{"formula": "Ag adatom at a close-packed Au(100) step", "xc": "r2SCAN+rVV10", "distance to the nearest Au atom (at the step's foot) [Å]": 2.74, "Bader charge (at the step's foot) [e]": 0.27, "magnitude of its Hirshfeld spin moment (at the step's foot) [μB]": 0.00}